Simulation summary

| formula | space group | system | functional | remark | result |
|---|---|---|---|---|---|
| Mo1 O11 Ta1 V1 W1 | R3m | - | r2SCAN+rVV10 | doubtful: it includes the strain energy of another functional's geometry | mixing energy relative to TaVMo2O11 and TaVW2O11 in the R3m structure 0.081 meV per atom |
| Pt3 Sc2 Si2 (010) surface | Pbam | 4.3-Å-thick slab | PBE | - | E_vac − E_F 3.50 eV |